Relaxed structures from a DFT study of the reaction SiH3Cl* → SiH2Cl* + H* on Si-terminated tetragonal WSi2(112) precovered with 4.0 N(CH3)2 per nm²

They can include metastable forms and reference structures, such as a clean host or a free molecule. Learned potentials proposed many of the starting structures, and made any amorphous part.

A slab (C10H30N5Si60W24), relaxed in rev-vdW-DF2 with the first 48 atoms held:
129
Lattice="12.8777 0 0 -3.2607 9.6582 0 0 0 27.5" pbc="T T F"
Si 3.079 3.092 6
Si 9.518 3.092 6
Si -0.154 6.311 6
Si 6.285 6.311 6
Si 3.051 9.531 6
Si 9.49 9.531 6
Si 5.51 2.3 6.67
Si 11.949 2.3 6.67
Si 2.276 5.519 6.67
Si 8.715 5.519 6.67
Si -0.957 8.739 6.67
Si 5.482 8.739 6.67
W 1.479 1.485 7.322
W 7.918 1.485 7.322
W 4.685 4.705 7.322
W 11.124 4.705 7.322
W 1.451 7.924 7.322
W 7.89 7.924 7.322
Si 3.887 0.671 7.973
Si 10.326 0.671 7.973
Si 0.654 3.89 7.973
Si 7.093 3.89 7.973
Si 3.86 7.109 7.973
Si 10.299 7.109 7.973
Si 3.085 3.098 8.643
Si 9.524 3.098 8.643
Si -0.148 6.317 8.643
Si 6.29 6.317 8.643
Si 3.057 9.537 8.643
Si 9.496 9.537 8.643
W 5.493 2.283 9.294
W 11.932 2.283 9.294
W 2.26 5.503 9.294
W 8.699 5.503 9.294
W -0.973 8.722 9.294
W 5.465 8.722 9.294
Si 1.462 1.468 9.946
Si 7.901 1.468 9.946
Si 4.668 4.688 9.946
Si 11.107 4.688 9.946
Si 1.435 7.907 9.946
Si 7.874 7.907 9.946
Si 3.893 0.676 10.616
Si 10.332 0.676 10.616
Si 0.66 3.896 10.616
Si 7.099 3.896 10.616
Si 3.866 7.115 10.616
Si 10.304 7.115 10.616
W 3.084 3.096 11.264
W 9.525 3.093 11.266
W -0.148 6.311 11.253
W 6.287 6.317 11.259
W 3.057 9.535 11.259
W 9.488 9.54 11.26
Si 5.508 2.303 11.883
Si 11.939 2.304 11.896
Si 2.278 5.517 11.879
Si 8.711 5.527 11.886
Si -0.957 8.739 11.878
Si 5.483 8.745 11.873
Si 1.473 1.457 12.765
Si 7.893 1.469 12.778
Si 4.662 4.675 12.793
Si 11.116 4.67 12.78
Si 1.425 7.883 12.781
Si 7.875 7.885 12.772
W 3.9 0.675 13.14
W 7.114 3.912 13.138
W 10.329 7.135 13.144
W 10.343 0.695 13.175
W 0.689 3.911 13.161
W 3.883 7.134 13.163
Si 3.078 3.021 13.874
Si 9.502 3.047 13.881
Si -0.175 6.243 13.855
Si 6.274 6.227 13.877
Si 3.005 9.496 13.852
Si 9.492 9.471 13.851
Si 5.617 8.673 14.333
Si -0.614 2.156 14.529
Si 5.657 2.246 14.509
Si 2.4 5.511 14.51
Si 8.941 5.459 14.493
Si -0.742 8.643 14.509
N 2.425 5.519 16.248
N 8.72 5.598 16.222
H 9.158 7.653 16.216
N -0.749 8.621 16.247
H 3.217 0.934 16.312
N 5.723 2.232 16.26
N 12.106 2.158 16.276
H -1.269 4.209 16.293
H 3.625 7.244 16.343
H 7.3 0.837 16.364
H 8.024 3.626 16.494
H 1.27 3.767 16.468
H 4.41 3.865 16.466
H -1.437 6.641 16.493
H 12.505 0.119 16.612
C 8.564 6.928 16.788
H 7.501 7.257 16.761
C 11.444 3.299 16.889
C 2.932 0.128 17.002
H 10.836 0.612 17.04
C 11.9 0.935 17.033
C 6.538 1.296 17.012
H 10.348 3.139 16.964
C 7.949 4.617 16.96
H 6.876 4.897 16.983
C 3.083 6.563 17.014
C 4.875 3.076 17.077
C 1.688 4.582 17.076
C -1.022 7.47 17.085
H 5.939 0.481 17.468
H 4.064 2.504 17.569
H 0.856 5.084 17.605
H -0.096 7.119 17.583
H 2.348 7.156 17.595
H 0.543 9.551 17.645
H 2.118 0.494 17.659
H 3.805 6.128 17.733
H 7.068 1.819 17.831
H 2.349 4.141 17.845
H 8.894 6.942 17.842
H -1.045 3.472 17.91
H 5.46 3.564 17.878
H -1.748 7.722 17.88
H 8.309 4.553 18.004
H 12.219 1.087 18.08
